First-principles data

## tetragonal CsMgMnBi$_2$ (I$\bar{4}$m2)
r2SCAN results
mean atomic volume: 35.0 A^3/atom

## orthorhombic ZrRu$_2$O$_5$ (Pmn2$_1$)
r2SCAN results
magnetic moment per atom: 0.05 μB/atom

## triclinic Bi$_2$AlO$_5$ (P$\bar{1}$)
r²SCAN+rVV10 results
magnetic moment per atom: 0.00 μB/atom

## Al2TiS4 (C2)
r²SCAN+rVV10 results
magnetic moment per atom: 0.00 μB/atom